First-principles data

1. TiAuAl₂ in P4/mmm, no. 123: vdW-DF3-opt1 density of states within about 0.2 eV of the Fermi energy 0.484 states/eV per atom, mean Fermi velocity ⟨vF⟩ 4.845 10⁵ m/s
2. Mo₂Si₃C₅ in R3m, no. 160, +1% biaxial strain parallel to (0001): HISS density of states within about 0.2 eV of the Fermi energy 0.275 states/eV per atom, energy difference ΔE with respect to the unstrained lattice 3.482 meV atom⁻¹, average in-plane stress (tensile positive) 5.122 GPa
3. YTiCu in P4/nmm, no. 129, using the YScCu cell parameters: r²SCAN density of states within about 0.2 eV of the Fermi energy 0.773 states/eV per atom, spin polarisation of the electronic states near the Fermi level 30.31 %, largest local magnetic moment (spin contribution) 0.379 μB
4. Co₃Cu in P4/mmm, no. 123: MS2 density of states within about 0.2 eV of the Fermi energy 0.758 states/eV per atom, mean Fermi velocity ⟨vF⟩ 3.444 10⁵ m/s, spin polarisation of the electronic states near the Fermi level -59.39 %, largest local magnetic moment (spin contribution) 1.736 μB
5. NbCu₃ in P4/nmm, no. 129, using the NbAu₃ cell parameters: r²SCAN density of states within about 0.2 eV of the Fermi energy 0.686 states/eV per atom
6. BaLa₂Ru in R3m, no. 160: BLYP density of states within about 0.2 eV of the Fermi energy 0.731 states/eV per atom, mean Fermi velocity ⟨vF⟩ 2.475 10⁵ m/s
7. LaCuO in P4/nmm, no. 129, using the LaAuO cell parameters: mBEEF density of states within about 0.2 eV of the Fermi energy 0.227 states/eV per atom
8. ZrTa₂Ru in P4mm, no. 99: HSE06 density of states within about 0.2 eV of the Fermi energy 0.487 states/eV per atom, mean Fermi velocity ⟨vF⟩ 6.592 10⁵ m/s, isotropic shear modulus μ (Hill approximation) 91.27 GPa, Hill-averaged Young's modulus 236.8 GPa, C11 336.8 GPa, C12 148.5 GPa